DFT results

We ran PET-MAD-S 1.6 (machine-learned potential) on Au6AsPS6 (R3, no. 146) and found that its bulk elastic modulus is 30 GPa.